Within BEEF-vdW, Cs4BeAs2 (R-3m) (remark: without LO-TO splitting) is found to have a highest-frequency Γ mode without LO–TO splitting of 733 cm^-1.
Within PBEsol, BaIr2Sb2 (No. 139) (remark: without LO-TO splitting) is found to have a highest-frequency Γ mode without LO–TO splitting of 203 cm^-1.
Within PBEsol, magnesium metastannate (No. 11) (under uniaxial strain of -2.4% in the [010] direction, other dimensions fixed) (remark: without LO-TO splitting) is found to have a highest-frequency Γ mode without LO–TO splitting of 714 cm^-1.
Hf2PtSe3Te3 (Cm) (-2% uniaxial strain along [010]) was studied in rVV10 (remark: without LO-TO splitting), where its highest-frequency Γ mode without LO–TO splitting equals 206 cm^-1.
Within PET-MAD-S 1.6+D3(BJ) (machine-learned potential), ordered Ga0.5Al0.5As0.5Sb0.5 (No. 26) (remark: without LO-TO splitting) is found to have a highest-frequency Γ mode without LO–TO splitting of 362 cm^-1.
Within PET-MAD-S 1.6 (machine-learned potential), In2GeTe (I-42d) (+0.8% biaxial strain in the (001) plane) (remark: without LO-TO splitting) is found to have a highest-frequency Γ mode without LO–TO splitting of 240 cm^-1.
Au4BiIn4Sb3 (No. 215) was studied in MACE-MPA-0 (machine-learned potential) (remark: without LO-TO splitting), where its highest-frequency Γ mode without LO–TO splitting equals 121 cm^-1.
Within PET-OMAD-S (machine-learned potential), MgSe2Sn2Te (No. 156) (remark: without LO-TO splitting) is found to have a highest-frequency Γ mode without LO–TO splitting of 213 cm^-1.
Cd4ZnO5 (I4) was studied in MACE-MPA-0 (machine-learned potential) (remark: without LO-TO splitting), where its highest-frequency Γ mode without LO–TO splitting equals 407 cm^-1.
Within MACE-MPA-0 (machine-learned potential), AsNbP2Ta2 (No. 38) (uniaxially strained by -3% along [001]) (remark: without LO-TO splitting) is found to have a highest-frequency Γ mode without LO–TO splitting of 306 cm^-1.
Ga3SbNAs3 (Amm2) was studied in PBEsol (remark: without LO-TO splitting), where its highest-frequency Γ mode without LO–TO splitting equals 492 cm^-1.
Within PET-OMAD-S (machine-learned potential), InIr2Sc (No. 225) (remark: without LO-TO splitting) is found to have a highest-frequency Γ mode without LO–TO splitting of 253 cm^-1.
Ca2HfNbSb4 (No. 10) was studied in MACE-MPA-0 (machine-learned potential) (remark: without LO-TO splitting), where its highest-frequency Γ mode without LO–TO splitting equals 199 cm^-1.
Within HSE06, AlO4W (No. 12) ((001) biaxial strain, ε = -2%) (remark: without LO-TO splitting) is found to have a highest-frequency Γ mode without LO–TO splitting of 927 cm^-1.
Within r2SCAN, CPbSi4 (No. 44) (remark: doubtful: the k-mesh, or the interpolation on it, may be too coarse; without LO-TO splitting) is found to have a highest-frequency Γ mode without LO–TO splitting of 622 cm^-1.
CN2VW2 (No. 5) was studied in PBEsol (remark: without LO-TO splitting), where its highest-frequency Γ mode without LO–TO splitting equals 731 cm^-1.
Within r2SCAN, Ag2SnF6 (P-31m) (remark: without LO-TO splitting) is found to have a highest-frequency Γ mode without LO–TO splitting of 563 cm^-1.
Within PBEsol, Nb3Te4 (No. 176) (remark: without LO-TO splitting) is found to have a highest-frequency Γ mode without LO–TO splitting of 247 cm^-1.
MgZr2Al (P4/mmm) was studied in PBEsol (remark: without LO-TO splitting), where its highest-frequency Γ mode without LO–TO splitting equals 316 cm^-1.
Y2Sc3In2N7 (R3m) was studied in PET-OMat-S (machine-learned potential) (remark: without LO-TO splitting), where its highest-frequency Γ mode without LO–TO splitting equals 594 cm^-1.
Ga2Sc2AlN5 (R3m) (at 12 GPa) was studied in PBEsol (remark: without LO-TO splitting), where its highest-frequency Γ mode without LO–TO splitting equals 750 cm^-1.
RhTi2 (No. 139) (uniaxially strained by -2% along [001]) was studied in PET-MAD-S 1.6 (machine-learned potential) (remark: without LO-TO splitting), where its highest-frequency Γ mode without LO–TO splitting equals 340 cm^-1.
Na2NiZnO4 (P2/m) (+1.2% uniaxial strain along [100]) was studied in HSE06 (remark: without LO-TO splitting), where its highest-frequency Γ mode without LO–TO splitting equals 596 cm^-1.
Within LDA, CuOSc3 (No. 221) (remark: without LO-TO splitting) is found to have a highest-frequency Γ mode without LO–TO splitting of 554 cm^-1.